Calculated properties

compound, symmetry, case, theory, remark, result
IGZO, "P2/m, No. 10", "complex formed by a lithium-for-zinc substitution and a nitrogen-for-oxygen substitution, Ga and Zn ordered in rows, charge -1, spin 1/2, on the O site with 2 Ga and 2 Zn at a mean 2.03 Å, about Cs symmetry, nucleus: Ga with 4 O at 1.88 to 2.09 Å and 1 N at 1.90 Å, 1.9 Å from the atom with the most spin, mean of 2 alike", r²SCAN on HSE06 geometries, the isotropic part lacks core polarization; in a test radical the isotropic part was over 25% off the all-electron value, A_iso(⁶⁹Ga) -136 MHz; axial hyperfine coupling constant b of ⁶⁹Ga (with A∥ = a + 2b) 1.64 MHz
AlN(0001) with three NH₂ and one NH₃ per four surface Al atoms, -, "reaction N-H* + MoO2Cl2 → N-MoO2Cl* + HCl, 1.00 nm² cell, gas at 10 Pa", transition-state theory on optB88-vdW//r²SCAN+rVV10, not checked against measurements; other bonds change too; the adsorbed by-product has given its proton to another atom; the polar slab has an unscreened field, "Arrhenius desorption energy E_des of the gaseous product, T = 250 °C 0.73 eV; decadic logarithm of the rate constant for release of the gaseous product from the surface in s⁻¹ at 250 °C 9.6"
zincblende gallium antimonide, -, "fluorine-for-antimony substitution, neutral, F relaxed off the site, like an interstitial beside a vacancy", r²SCAN + T-matrix and Boltzmann transport, this method missed its lab check, defect density required to reduce the lattice thermal conductivity by 10% at 300 K 3.1e+18 cm⁻³; defect density required to reduce the lattice thermal conductivity by 50% at 300 K 4.2e+19 cm⁻³
clean (0001) surface of ruthenium, -, "reaction SiMe2(nBu)(NMe2) → C8H20NSi* + H* (by C-H scission; SiMe2(nBu)(NMe2) = butyl(dimethylamino)dimethylsilane), 1.01 nm² cell", optB88-vdW//r²SCAN+rVV10, not checked against measurements, "ΔE_rxn (separated reactants → adsorbed products, surface annealed) -2.04 eV"
4H-silicon carbide, -, "aluminum-for-carbon substitution, 4H polytype, hexagonal (h) C site, charge +1, 2 unpaired electrons, no free-carrier scattering, averaged over directions", r²SCAN + T-matrix and Boltzmann transport, this method missed its lab check on dopants that give free carriers; the defect's scattering is probably a little low; leaves out scattering by the defect's spin or reorientation, defect density required to reduce the lattice thermal conductivity by 10% at 300 K 2.1e+18 cm⁻³; defect density required to reduce the lattice thermal conductivity by 50% at 300 K 4.2e+19 cm⁻³
ZrO₂ (Pca2₁) doped with Ti at 6.25% of the cation sublattice, -, "clamped to the polar phase's (001) plane at 0% biaxial strain, in its own lowest orientation, one quasi-random Zr30Ti2O64 cell", HSE06 on r²SCAN+rVV10 geometries, not checked against measurements, "offset of the highest occupied level from that of the polar Pca2_1 film, aligned at the anions 0.00 eV; conduction-band-minimum shift from the polar Pca21 film's value, anion-aligned 0.00 eV"
amorphous In-Ga-Zn oxide (In:Ga:Zn = 1:3:2), -, "O atom (bonded to 2 Ga and 1 Zn; 3.67 Å from the defect) at an O vacancy holding one H (charge -1; as H on metal; the missing O was bonded to 1 In, 1 Ga and 2 Zn; nearest metals Zn at 1.4 Å, Ga at 1.6 Å, Zn at 2.3 Å, In at 2.4 Å and Ga at 3.4 Å)", LAK on r²SCAN geometries, "such values missed their lab check; a learned potential made the glass; it may ionize in a larger cell; metals trap two of the electrons, and in HSE06 such forms are almost never as stable as charge +1", ¹⁷O QCC (C_Q) 4.06 MHz
solution equilibrium C₆H₉N₃O₂ ⇄ C₆H₈N₃O₂⁻ + H⁺ (solvent: water), -, "ligand, in any protonation state: L-histidinate", DLPNO-CCSD(T)/CBS//B3LYP-D4 plus ωB97M-V/SMD solvation with no outer waters and a literature proton hydration energy, the same calculation in ωB97M-V/SMD missed its lab check; the method's mean absolute error on like measurements is 3.2 log units, acidity constant pK_a at 25 °C 12.2
F loss from adsorbed Mo(NH₃)F₆ to give Mo(NH₃)F₅* and F* on β-Mo₂N(001) with Mo/N termination, -, -, harmonic transition-state theory on r²SCAN+rVV10//rev-vdW-DF2, the same calculation in rev-vdW-DF2 missed its lab check on barriers; may include the slab's own magnetism; the program warned about an electronic state, "log10(k1/s⁻¹), forward step, T = 200 °C 11.2; log10(k1/s⁻¹), forward step, T = 300 °C 11.6; log10(k1/s⁻¹), forward step, T = 400 °C 11.9; log10 of the reverse reaction rate per site in s⁻¹ at unit coverages and 300 °C 9.6"
reaction HCl* → Cl* + H* on Si-terminated tetragonal MoSi2(112) precovered with 4.8 Cl per nm², -, 1.24 nm² cell, RPBE//rev-vdW-DF2, "not checked against measurements; the surface itself rearranges; the layer rearranges into a higher form than its reference, and a lower one may exist", ΔE_rxn (species adsorbed separately) -0.64 eV
"Tc–Tl pair (neutral atoms, isolated)", -, "lowest electronic state found, positive if the Tl end is positive", scalar-relativistic r²SCAN, -, μ(R = 1.5 Å) -1.66 D; μ(R = 1.6 Å) -1.59 D; μ(R = 1.8 Å) -0.39 D; μ(R = 2 Å) -0.33 D; μ(R = 2.2 Å) -0.25 D; μ(R = 2.4 Å) -0.17 D
borophosphosilicate glass with three B and two P to 14 Si (modelled as Si28B6P4O75), -, "one triplet O2 molecule, at one cell's lowest site, centred 2.84 Å from the nearest atom of the undisturbed glass, closest contact O to O 2.87 Å", r²SCAN+rVV10, not checked against measurements; the glass is a bond-switching model; the search can miss sites where the gas takes an electron or reacts, "solution energy E_sol (gas-phase reference, negative = bound) -0.25 eV; ZPE correction to the solution energy 0.03 eV"